First-principles data

bare TiN(100), surface Ti atom (bonded to 5 N, and to Cl of the adsorbate; 0.1 Å below the adsorbate-free surface's top heavy atom; one of 4 alike) beside the adsorbed product of the step Si2Cl6 → SiCl3* + SiCl3* (SiCl3 = trichlorosilyl), coverage 0.86 per nm² / PBEsol ΔSCF on r2SCAN+rVV10 geometries (remark: its lab check passed, but had no case like this; the product may have lower forms) / ΔBE(Ti 2p3/2) vs. the substrate peak 0.17 eV
pristine (101) facet of anatase TiO2, surface Ti atom (bonded to 5 O, and to F of the adsorbate; 0.9 Å below the adsorbate-free surface's top heavy atom; one of 2 alike) beside reacted hexafluorobutadiene (rearranged), adsorbed at a surface density of 0.86 × 10¹⁴ per cm² / HSE06 ΔSCF on r2SCAN+rVV10 geometries (remark: its lab check passed, but had no case like this; other products may be lower; less sure for a transition metal in a compound) / ΔBE(Ti 2p3/2) vs. the substrate peak -0.18 eV